We ran r2SCAN on orthorhombic AgBa4Zn3 in Pmm2 and found that its resistivity–mean free path product along the worst axis is 44.7 ×10⁻¹⁶ Ω m².
When monoclinic La3NSb3 in C2/m is calculated with r2SCAN+rVV10, the resistivity–mean free path product along the worst axis is 210 ×10⁻¹⁶ Ω m².
When ZrAu6In in C2/m is calculated with r2SCAN, the resistivity–mean free path product along the worst axis is 39.2 ×10⁻¹⁶ Ω m².
When rhombohedral Ga2MgPd4Sc in R-3m is calculated with r2SCAN, the resistivity–mean free path product along the worst axis is 16.9 ×10⁻¹⁶ Ω m².